First-principles data

DFT (r2SCAN) gives InAlSe2 in I4/mcm a density of 4.837 g/cm³, a mean distance to the nearest neighbour of 2.550 Å, a lattice constant a of 8.254 Å, a lattice constant c of 6.042 Å and a mean distance from Al to its 4 nearest neighbours of 2.392 Å.